First-principles data

We ran r²SCAN+rVV10, with faces that a learned potential relaxed and DFT didn't on Sc5Ge3 in P6_3/mcm, no. 193 and found that its formation energy of a 5 nm nanoparticle from MLIP-relaxed slabs (no DFT relaxation) is -0.681 eV/atom.

We ran DFT-r2SCAN on SrLa7Cu4Sn4O24 in Pm and found that its first-step weight loss due to O2 release is 0.4 %.

When the Ni5O6 (10-1) surface in C2/m, no. 12 is calculated with DFT-r2SCAN, the r2SCAN-calculated hydrogen adsorption energy ΔE_H is -0.91 eV, the r2SCAN-calculated sulfur adsorption energy ΔE_S is 0.91 eV and the E_ads(H) − E_ads(S) (r2SCAN) is -1.82 eV.

We ran DFT-r2SCAN on the PdCu3Au4 (110) surface in P4/mmm, no. 123 and found that its surface energy σ is 1.30 J/m2.

When Ca4Mg3H14 in P-62m, no. 189 is calculated with DFT-r2SCAN, the formation enthalpy is -0.50 eV/atom.

When a dilute In impurity in Co7Ni2 in P-31m, no. 162 is calculated with DFT-r2SCAN, the indium heat of solution is 0.78 eV, the ΔH_sol(In) at saturation is 1.14 eV and the In solute misfit volume ΔV is 8.8 Å³.

We ran DFT-HSE06 on InAlO3 in P63/mmc (remark: without LO-TO splitting) and found that its highest optical phonon frequency at Γ is 790 cm^-1.

When Sr4As2O in I4/mmm, no. 139 is calculated with the study of doping limits (r²SCAN+rVV10, against HSE06's band edges), the n-type doping limit (E_CBM − EF) is -0.46 eV, the E_pin(p-type) − E_VBM is -0.21 eV and the lower of the two doping limits, each measured into the gap from its band edge is -0.46 eV.

We ran r²SCANh on MgTeO4 in P2/c, no. 13 and found that its volume per atom is 10.9 A^3/atom.

When Ba3Hf2O7 in I4/mmm, no. 139 is calculated with an optimally tuned hybrid (PBE-based, with a spin-orbit correction), the min. direct gap minus Eg (optimally tuned hybrid DFT) is 0.03 eV.

We ran DFT-r2SCAN on the Hf2ZrC3 (10-12) surface in P-3m1, no. 164 and found that its workfunction is 4.10 eV.

When Ag7PS6 in P213 is calculated with DFT-r2SCAN, the electronic dielectric permittivity εel (r2SCAN meta-GGA) is 7.25.

We ran r²SCAN+rVV10 on stannite CuZn2InS4 in I-42m and found that its contribution of {001} to the surface area of the equilibrium crystal shape (ECS) is 1.4 %.

When NaMnCl4 in C2/c is calculated with r²SCAN+rVV10, the E_exf per unit area is 11.4 meV Å⁻².

When TiMoTc2 in Fm-3m, no. 225 is calculated with DFT-r2SCAN, the calculated electronic band gap is 0.00 eV.

When ordered Ba0.25Sr1.75Ti3O8 in Cm, no. 8 is calculated with DFT-HSE06, the volume per atom is 13.4 A^3/atom.